First-principles data

At the r²SCAN+rVV10 shifted to the HSE06 gap level, C<sub>12</sub>H<sub>16</sub>MoO<sub>7</sub>P (P-1) shows an E<sub>onset</sub> (direct absorption, α = 1/μm) of 3.19 eV, a computed optical absorption onset relative to E<sub>g</sub> of 0.01 eV, an E<sub>onset</sub> (direct absorption, α = 10/μm) of 3.31 eV, an α<sub>dir</sub>(589 nm) of 0.00 per μm and an ideal solar conversion efficiency of a 0.5 micron thick PV cell without phonon-assisted absorption of 2.3 %. At the r2SCAN level, La<sub>2</sub>Ni<sub>4</sub>ZnSn<sub>3</sub> (P-4m2) shows an average La Bader charge of 1.53 e, an average Ni Bader charge of -0.58 e, an average Zn Bader charge of -0.02 e and an average Sn Bader charge of -0.24 e. According to r2SCAN, YAg<sub>2</sub>F<sub>6</sub> (C2/m) has an average atomic basin volume of silver from Bader analysis of 19.6 Å3, an average atomic basin volume of yttrium from Bader analysis of 12.2 Å3 and an average atomic basin volume of fluorine from Bader analysis of 14.6 Å3. At the r²SCAN+rVV10 level, monoclinic K₃La₂ErSe₆ (C2/m, No. 12) shows a hole mass along the a-axis of 0.73 m0, a hole effective mass along the b axis of 0.74 m0 and an out-of-plane hole effective mass (⊥ ab) of 3.1 m0. According to r²SCAN+rVV10, K<sub>4</sub>Sc<sub>3</sub>PaTe<sub>8</sub> (R-3m) has a volume per atom of 33.0 Å3/atom. At the r2SCAN level, Ni<sub>8</sub>Sb (I4/mmm) shows an enthalpy of formation of 0.00 eV per atom. According to r²SCAN+rVV10, NaScCl4 (Pbcn) has a K/G of 2.12, a P-wave velocity V<sub>P</sub> of 4.07 km/s, a transverse elastic wave velocity v<sub>t</sub> of 2.19 km/s, an average elastic wave velocity v<sub>m</sub> of 2.45 km/s, a Debye characteristic temperature of 250 K and a minimum lattice thermal conductivity κ<sub>min</sub> of 0.55 W m⁻¹ K⁻¹. At the r²SCAN+rVV10 level, monoclinic Tl₂Cr₂USe₆ (C2/m, No. 12) shows a uranium 5f occupation number per atom of 2.9, a DOS-weighted average of E − E<sub>VBM</sub> over occupied U 5f states of -0.73 eV, a selenium 4p occupation number per atom of 4.5 and a DOS-weighted average of E − E<sub>VBM</sub> over occupied Se 4p states of -2.95 eV.